DFT results

[MVS] Cd2HgS2Te (Imm2) (remark: doubtful): reciprocal of the direction-averaged inverse hole effective mass = 0.352 m0
[N12] Na2HgSnSe2S2 (C2, no. 5): reciprocal of the direction-averaged inverse hole effective mass = 0.615 m0
[AM05] LaInSe2 (Pmn21, no. 31): reciprocal of the direction-averaged inverse hole effective mass = 0.269 m0
[rVV10] Ca2CdI5Br (Cm, no. 8): reciprocal of the direction-averaged inverse hole effective mass = 0.635 m0, Voigt–Reuss–Hill shear modulus = 7.98 GPa, E_VRH = 20.68 GPa, frequency of the highest optical mode at Γ in the computed cell = 207.4 1/cm, enthalpy of mixing ΔH_mix from the C2/m end members Ca2CdI6 and Ca2CdBr6 = 2.784 meV per atom, Poisson's ratio (Hill) = 0.295
[EV93] Na2AuCl (Fm-3m, no. 225): reciprocal of the direction-averaged inverse hole effective mass = 0.552 m0
[LDA] CsK2YNb2O8 (P-3m1) (remark: doubtful): reciprocal of the direction-averaged inverse hole effective mass = 3.742 m0
[r2SCAN] MgCdGe2BiAs3 (P1, no. 1) (remark: doubtful: the gap is so narrow that the bands may be inverted): reciprocal of the direction-averaged inverse hole effective mass = 0.064 m0
[HSE06] ordered Zn0.25Cd0.5Hg0.25Se (Cm, no. 8): reciprocal of the direction-averaged inverse hole effective mass = 0.273 m0, enthalpy of mixing ΔH_mix from the Cm end members CdHgSe2 and ZnCdSe2 = 6.059 meV per atom
[SCAN] MgCd3S2Te2 (P3m1): reciprocal of the direction-averaged inverse hole effective mass = 0.308 m0
[r²SCAN+D3(BJ)] Hf2TiS5Se (Cm): reciprocal of the direction-averaged inverse hole effective mass = 0.408 m0
[LDA] H2As2ZrO6 (P-3m1, no. 164): reciprocal of the direction-averaged inverse hole effective mass = 1.786 m0
[r²SCAN+D4+SOC] ordered In0.25Al0.75P0.75Sb0.25 (R3m, no. 160): reciprocal of the direction-averaged inverse hole effective mass = 0.265 m0